Calculated properties

non-crystalline Ga₂O₃, O atom (bonded to 3 Ga; 3.22 Å from the defect) at an O vacancy holding one H (charge -1; as H on metal; the missing O was bonded to 3 Ga; nearest metals Ga at 1.1 Å, Ga at 1.6 Å, Ga at 2.5 Å, Ga at 3.1 Å and Ga at 3.4 Å) / HSE06 on r2SCAN geometries (remark: such values missed their lab check; a learned potential made the glass; metals trap two of the electrons, and in HSE06 such forms are almost never as stable as charge +1) / quadrupole coupling C_Q of ¹⁷O: 6.05 MHz
the aqueous oxidation of the Si-Si bond of Si(AsH2)(SiH3)(OH)-SiH3 (a cluster model of silicon with arsenic) by H2O2, 3 further explicit waters, etchant at 1 mol/L, multistep oxidation / r2SCAN-D4/SMD//B3LYP-D4 (remark: this method missed its lab check) / Gibbs energy of the reactant complex relative to the separated reactants (25 °C): 17.3 kJ/mol / Gibbs energy of the intermediate relative to the separated reactants (adduct, 25 °C): 65.2 kJ/mol / Gibbs energy of the second transition state relative to the separated reactants (Si-O forms, Si-Si breaks, O-O breaks and H transfer, 25 °C): 64.7 kJ/mol / Gibbs energy of the product complex relative to the separated reactants (25 °C): -495.4 kJ/mol
OH-terminated amorphous SiO₂ (4.1 OH nm⁻²), MoO2Cl2 adsorbed on a full inhibitor layer of 1,3-dimethylimidazol-2-ylidene (bound by IMe + H* → C5H9N2*; 0.7 per nm²), surface cell area 1.45 nm², p = 10 Pa / transition-state theory on HSE06-D3(BJ)//r2SCAN+rVV10 (remark: not checked against measurements; one patch of a glass that a learned potential made; the slab has a lower form; with estimated vibrations) / log10 of the equilibrium fractional coverage by the intact molecule, ignoring reactions (400 °C): -1.8
clean (101̄0) surface of AlN, C atom (in CH3; bonded to 3 H, and to Al of the surface) of reacted SiMe4 (split into C3H9Si (on Al and N) and CH3 (on Al)), adsorbed at an areal density of 1.08/nm² / PBEsol ΔSCF on r2SCAN+rVV10 geometries (remark: its lab check passed, but had no case like this; other products may be lower) / core-level C 1s binding energy (from the vacuum level of the adsorbate-free surface, calibrated to one measured line): 287.94 eV
Al–N bond cleavage in Al(OH)₂(H₂O)-NHAl(OH)₂(H₂O) (AlN cluster model) by two HF molecules in aqueous solution, extra explicit H2O: 3, etchant: 1 mol/L, preassociated, pathway: metal binds incoming ligand first / PBE0-D3(BJ)/SMD//B3LYP-D4 (remark: this method missed its lab check; rough, as its top isn't a saddle; the metal has fewer neighbors than in many solids, so may react far more easily than its film; the metal may hold too few waters; ωB97M-V's barriers on metals are below measured ones; forms with a further bridge, which can be much lower, were left out) / Gibbs energy barrier at 25 °C (largest rise from the reactants or any minimum reached first): 53.5 kJ/mol / log10 of the Eyring rate per bond in s⁻¹ (25 °C, 1 mol/L of preassociated etchant): 3.4
Ta((CH3)3CN)(N(CH3)2)3 adsorbed on Al-terminated Al3Ta(110) precovered with 15.1 H per nm², 1.86 nm² cell / rev-vdW-DF2 (remark: this method missed its lab check on clean surfaces) / adsorption energy (negative if bound): -1.08 eV
ZnInGaO₄ (space group R3m), Au(Zn) center, ordered cell, q = +1, no phonon-electron scattering, isotropic average / PBEsol (partly with r2SCAN force constants) + T-matrix and Boltzmann transport (remark: the same calculation in r2SCAN missed its lab check on dopants that give free carriers; the defect's scattering is probably a little low; the real, disordered material conducts heat much less well) / lattice thermal conductivity at 300 K (1e17 defects/cm³): 23.2 W/(m K) / lattice thermal conductivity at 300 K (1e18 defects/cm³): 23.0 W/(m K) / lattice thermal conductivity at 300 K (1e19 defects/cm³): 21.7 W/(m K) / lattice thermal conductivity at 300 K (1e20 defects/cm³): 16.4 W/(m K) / lattice thermal conductivity at 300 K (1e21 defects/cm³): 8.57 W/(m K)
Si(100)-(2×1):H with one H on each dimer atom, etch step (*Si)2(*SiH)SiH + Cl2(g) → (*Si)2SiHCl + *SiHCl (Cl2 breaking the Si-Si dimer bond), surface unit cell of 1.18 nm² / transition-state theory on rev-vdW-DF2//r2SCAN+rVV10 (remark: r2SCAN+rVV10 missed its lab check on barriers; a lower path may exist) / log10 of the rate of crossing the barrier in s⁻¹ (from the gas at 1 Torr, per free site, 25 °C): 2.4 / log10 of the rate of crossing the barrier in s⁻¹ (from the gas at 1 Torr, per free site, 250 °C): 2.6 / log10 of the rate of crossing the barrier in s⁻¹ (from the gas at 1 Torr, per free site, 600 °C): 2.9 / log10 of the rate constant of crossing the barrier in s⁻¹ (from the adsorbed state, 25 °C): 9.1 / log10 of the rate constant of crossing the barrier in s⁻¹ (from the adsorbed state, 250 °C): 10.4
gaseous [SiMe2]2 / PBE0-D3(BJ) / dipole moment: 0.00 D / HOMO energy: -4.82 eV / calculated HOMO-LUMO gap: 4.21 eV / zero-point energy: 389.3 kJ/mol / standard entropy at 298 K: 418 J/(mol K) / harmonic wavenumber of the strongest infrared band: 856 cm-1
a-InGaZnO (In:Ga:Zn = 2:2:1), O atom (bonded to 1 In, 1 Ga and 2 Zn at 1.87 to 2.21 Å), defect-free, melt-quenched sample 1 / LAK on r2SCAN geometries (remark: such values missed their lab check; a learned potential made the glass) / quadrupole coupling C_Q of ¹⁷O: 3.22 MHz
an isolated pair of neutral Ga and Kr atoms, lowest electronic state found, relative to the separate atoms / scalar-relativistic ωB97M-V (remark: not checked against measurements) / interaction energy (0.25 Å apart): 11294.9 eV / interaction energy (0.3 Å apart): 7327.8 eV / interaction energy (0.35 Å apart): 4878.1 eV / interaction energy (0.4 Å apart): 3409.0 eV / interaction energy (0.45 Å apart): 2441.8 eV / interaction energy (0.5 Å apart): 1779.9 eV
gas-phase dissociation Rh(hfac)(CO)⁺ → Rh(hfac)⁺ + CO, hfac: hexafluoroacetylacetonato / ωB97M-V//ωB97X-D3(BJ) (remark: not checked against measurements) / dissociation energy at 0 K: 1.66 eV